First-principles data

According to r2SCAN meta-GGA, a neutral La-on-Pd antisite in La2Pd2In in P4/mbm (30-atom cell) has a mean radial displacement of the defect's first coordination shell (positive outward) of 0.155 Å and a greatest distance moved by any host atom of 0.205 Å.
At the r2SCAN meta-GGA level, a neutral hafnium antisite on the copper site (Hf(Cu)) in ZnCuHfMg in F-43m (32-atom cell) shows a mean radial displacement of the defect's first coordination shell (positive outward) of 0.134 Å and a greatest distance moved by any host atom of 0.164 Å.
At the r2SCAN meta-GGA level, a neutral Au-on-In antisite (next to 1 Ag, 1 Au, 3 In and 4 Ni) in Ni4AuAgIn6 in P2/m (36-atom cell) shows a mean radial displacement of the defect's first coordination shell (positive outward) of -0.027 Å and a greatest distance moved by any host atom of 0.146 Å.
At the r2SCAN meta-GGA level, a neutral silicon antisite on the selenium site (Si(Se)) (site 1 of 2) in La₆SiP₂Se₃ in C2/m (36-atom cell) shows a mean radial displacement of the defect's first coordination shell (positive outward) of -0.056 Å and a greatest distance moved by any host atom of 0.062 Å.
At the r2SCAN meta-GGA level, the neutral silicon vacancy (V(Si)) (site 2 of 3) in AuPt₃Sr₂Si₄ in P-4m2 (40-atom cell) shows a mean radial displacement of the defect's first coordination shell (positive outward) of 0.111 Å and a greatest distance moved by any host atom of 0.120 Å.
At the r2SCAN+D3(BJ) level, a neutral selenium antisite on the phosphorus site (Se(P)) in AlPSe₃ in C2/m (30-atom cell) shows a mean radial displacement of the defect's first coordination shell (positive outward) of 0.060 Å and a greatest distance moved by any host atom of 0.490 Å.
At the r2SCAN meta-GGA level, the neutral gold vacancy (V(Au)) (site 3 of 5) in Zn₃AgAu₁₂ in P4/mmm (32-atom cell) shows a mean radial displacement of the defect's first coordination shell (positive outward) of -0.068 Å and a greatest distance moved by any host atom of 0.113 Å.
According to r2SCAN meta-GGA, the neutral barium vacancy (V(Ba)) in ordered Ba₀.₅Ca₀.₅GaSi in P6₃/mmc (36-atom cell) has a mean radial displacement of the defect's first coordination shell (positive outward) of 0.038 Å and a greatest distance moved by any host atom of 0.071 Å.